Q: What does r²SCAN+rVV10 give for initially unpassivated silicon (111), 2×2 adatom model with rest atoms, after adsorbing 7.8 bromine atoms per nm² (surface area of 1.53 nm² per cell) (remark: a rebuilt layer, which a real surface needn't reach; from a provisional projection)?
A: The mean Br-Si ICOHP for added Br bonded to 1 Si is -6.41 eV and the mean BO(Br–Si) by ICOBI, added Br bonded to 1 Si is 0.93.

Q: What does r²SCAN+rVV10 give for the (0001) surface of β-Si3N4 bearing 6.0 OH and 6.0 NH per nm², after 2.0 OH per nm² were replaced by Br (surface area of 1.50 nm² per cell) (remark: from a provisional projection; the starting surface has a lower form)?
A: The mean Br-Si ICOHP for added Br bonded to 1 Si is -6.49 eV and the mean BO(Br–Si) by ICOBI, added Br bonded to 1 Si is 0.85.